r2SCAN+rVV10 predicts that polar orthorhombic (Pca21) HfO2 with Ba on 3.12% of the cation sites and compensating vacancies on 1.56% of the O sites ((111) film at 0% biaxial strain, one quasi-random Hf31BaO63 cell) has a mean Bader charge of Ba of 1.53 e, a mean Bader charge of Hf of 2.73 e and a mean Bader charge of O of -1.37 e.
r2SCAN+rVV10 gives Ba-doped, O-deficient tetragonal ZrO$_2$ (P42/nmc) with Ba on 3.12% of cation sites and compensating vacancies on 1.56% of O sites (film constrained in plane to the (001) net of the polar phase, biaxially strained by -3%, own lowest-energy orientation, alloy modeled by one Zr$_{31}$BaO$_{63}$ SQS) a mean Bader charge of Ba of 1.52 e, a mean Bader charge of Zr of 2.69 e and a mean Bader charge of O of -1.35 e.